DFT results

an extra Mn atom in amorphous Al2O3, charge 0, mean over cells
functional: DD-PBE0 on r2SCAN geometries
remark: not checked against measurements; a learned potential made the glass; charge or spin leaves the guest in some cells; an electronic state is unsure; a lower path may be missing
effective migration barrier over 10 Å, measured from the lowest site: 2.86 eV

alpha-Al2O3, Mn-on-Al substitution, charge +1, spin 3/2, about C3 symmetry, nucleus: Al with 6 O at 1.83 to 2.02 Å, 2.66 Å from the atom with the most spin
functional: DD-PBE0 on HSE06 geometries
remark: the isotropic part lacks core polarization
²⁷Al isotropic hyperfine coupling constant: 1.81 MHz
²⁷Al dipolar hyperfine coupling b (A∥ = a_iso + 2b): 1.08 MHz

the reaction CH3C(CH3)NCCH3* → CH3C(CH2)NCCH3* + H* on Al/Cu-terminated θ-CuAl2(101)
functional: harmonic transition-state theory on optB88-vdW//rev-vdW-DF2
remark: the same calculation in rev-vdW-DF2 missed its lab check on barriers
200 °C forward rate constant, log10(k/s⁻¹): 4.5
300 °C forward rate constant, log10(k/s⁻¹): 6.0
400 °C forward rate constant, log10(k/s⁻¹): 7.0
300 °C reverse rate constant per site at unit coverages, log10(k/s⁻¹): 6.7

solid C6H14S2Te (SMILES CC(C)S[Te]SC(C)C), 2 formula units per primitive cell of the P-1 molecular crystal
functional: rev-vdW-DF2
average length of the Te–S bonds: 2.471 Å
nearest Te–S distance between neighboring molecules: 3.17 Å
nearest S–H distance between neighboring molecules: 2.72 Å
nearest C–H distance between neighboring molecules: 2.73 Å

amorphous Ga-Zn oxide (Ga:Zn = 5:1), O atom (bonded to 2 Ga and 1 Zn; 3.14 Å from the defect) at interstitial H (charge -1; as a hydroxyl; nearest metals Ga at 2.4 Å, Ga at 2.5 Å, Ga at 2.5 Å, Ga at 2.6 Å and Zn at 2.6 Å)
functional: LAK on r2SCAN geometries
remark: such values missed their lab check; a learned potential made the glass; metals trap two of the electrons; includes a lasting rearrangement of the glass
¹⁷O quadrupolar coupling constant C_Q: 5.62 MHz

amorphous multicomponent oxide with In, Ga and Zn cations in a mole ratio of 2:1:3, In atom (bonded to 5 O; to 6 O without the defect; 2.36 Å from the defect) at interstitial H (charge -1; as a hydroxyl; nearest metals Zn at 2.2 Å, In at 2.4 Å, In at 2.6 Å, Zn at 2.7 Å and Zn at 2.8 Å)
functional: r2SCAN meta-GGA
remark: such values missed their lab check, which had only other elements; a learned potential made the glass; it may ionize in a larger cell; metals trap two of the electrons, and in HSE06 such forms are almost never as stable as charge +1
¹¹⁵In quadrupolar coupling constant C_Q: -133 MHz
asymmetry parameter of the nuclear quadrupole interaction: 0.75

Cl interstitial in amorphous InGaZnO4, site where it sits as a chloride ion in charge state -1, Cl bonded to two Zn atoms at 2.42 and 2.45 Å, EF at the CBM, relative to ½Cl2
functional: HSE06 (relaxed in HSE06)
remark: a learned potential made the glass; not checked against measurements; one site in one model; includes a lasting rearrangement of the glass
ΔEf (charge -1): -0.89 eV

hexagonal MoP in P-6m2, #187, vacancy-mediated Au diffusion, substitutional on the Mo site, paired with V_Mo
functional: optB86b-vdW on r2SCAN geometries
remark: not checked against measurements; a structure wasn't relaxed in its final electronic state; a saddle isn't fully relaxed; activation energies built on it missed their lab check
migration barrier within the (001) plane: 3.90 eV
Em (3D), upper bound: 5.50 eV
highest saddle-point energy for solute jumps, relative to the most stable solute–vacancy pair: 0.26 eV